Within HSE06, a Si vacancy near the SiO2/Si(111) interface (1.5 Å into the Si from interface 2, at a site bonded to 4 Si) (remark: one site in one model; one charge is only metastable; the defect moves or rebonds away from this site; includes a wider rearrangement of the stack; this method missed its lab check; includes rebonding) is found to have an ε_vert(+1→0) − EV(Si) of 0.32 eV, a Franck-Condon shift in the final state of the +1 → 0 charge transition of 0.40 eV and a configuration coordinate displacement ΔQ for the +1/0 transition of 26.1 amu^½ Å.